Computed values

Within HSE06-D3(BJ)//r2SCAN+rVV10 with a ωB97M-V cluster correction, the etch step (*Si)2(*SiF)SiF + HF(g) → (*Si)(*SiF)SiF2 + *SiH (HF breaking the Si-Si back bond; biaxially strained by -2%) on Si(100)-(2×1), with one F on each dimer atom (1.14 nm² cell) (remark: r2SCAN+rVV10 missed its lab check on barriers) is found to have an activation energy from the adsorbed state of 1.74 eV, a barrier height relative to the separated reactants of 1.40 eV, a back-reaction barrier of 2.09 eV and an effective activation energy Ea,eff (greatest rise from any state to any later state) of 1.74 eV.
Within rev-vdW-DF2//r2SCAN+rVV10, the reaction N-H* + MoCl5 → N-MoCl4* + HCl at a full inhibitor layer of 2,2,6,6-tetramethyl-3,5-heptanedione (enol) (bound by Hthd + NH2* → C11H19O2* + NH3; 1.7 per nm²) on a-Si3N4 slab terminated by NH2 (4.3 nm⁻²) and NH (4.3 nm⁻²) (supercell area of 1.16 nm²) (remark: not checked against measurements; a higher saddle may lie on the way; from a constrained structure, not a true saddle; its edge-sharing tetrahedra may be unusually reactive; its electronic state is in doubt; one patch of a glass that a learned potential made; the slab has a lower form) is found to have an activation barrier from the adsorbed state of 1.86 eV.
Within optB88-vdW//r2SCAN+rVV10, the reaction Ge2H6 → GeH2(GeH3)* + H* on p(2×2) asymmetric-dimer structure of clean Ge(100) (supercell area of 1.28 nm²) (remark: r2SCAN+rVV10 missed its lab check on barriers; a lower path may exist) is found to have an activation barrier from the adsorbed state of 0.54 eV and a TS energy relative to separated reactants of -0.06 eV.
The reaction Si-H* + HfCl4 → Si-Cl* + HfHCl3 on α-cristobalite SiO2(101) with 4.9 Si-H per nm² (1.63 nm² cell) was studied in ωB97M-V//r2SCAN+rVV10 (remark: r2SCAN+rVV10 missed its lab check on barriers), where its activation barrier from the adsorbed state equals 1.05 eV and its TS energy relative to separated reactants equals 0.61 eV.
Within r2SCAN+rVV10, the etch step *WOCl + *Cl → WOCl2(g) (the W is an adatom, and takes Cl from the terrace) on W(110) at a terrace loading of 5.3 Cl/nm² (cell area 1.13 nm²) (remark: not checked against measurements) is found to have an activation energy of 0.98 eV and a reverse activation barrier relative to the adsorbed products of 0.30 eV.
The reaction O-H* + Ru(EtCp)2 → O-Ru(EtCp)* + EtCpH (Ru(EtCp)2 = bis(ethylcyclopentadienyl)ruthenium) at a full inhibitor layer of aniline (bound by aniline + OH* → C6H6N* + H2O; 3.9 per nm²), less one molecule per cell, on a-Ta2O5 with a surface OH coverage of 4.7 per nm² (supercell area of 1.27 nm²) was studied in HSE06-D3(BJ)//r2SCAN+rVV10 (remark: not checked against measurements; crowded by its periodic images; from a constrained structure, not a true saddle; one patch of a glass that a learned potential made; the slab has a lower form), where its activation barrier from the adsorbed state equals 1.30 eV.
Within r2SCAN+rVV10, the reaction Mo(C6H6)2 → C12H11Mo* + H* (by C-H scission) at a full inhibitor layer of acetic acid (bound by AcOH → C2H3O* + O* + ½ H2; 3.9 per nm²) on bare Mo(110) surface (supercell area of 1.54 nm²) (remark: not checked against measurements; the top may be a constrained point on the way into the layer) is found to have an activation barrier from the adsorbed state of 2.48 eV.
The reaction Ru(chd)(CO)3 → RuC9H8O3* (in which its C bonds to the surface's O; Ru(chd)(CO)3 = tricarbonyl(1,3-cyclohexadiene)ruthenium) on hydroxylated monoclinic ZrO2(-111) with 4.5 bridging OH nm⁻² (supercell area of 1.33 nm²) was studied in r2SCAN+rVV10 (remark: this method missed its lab check on barriers), where its activation barrier from the adsorbed state equals 0.84 eV and its TS energy relative to separated reactants equals -0.05 eV.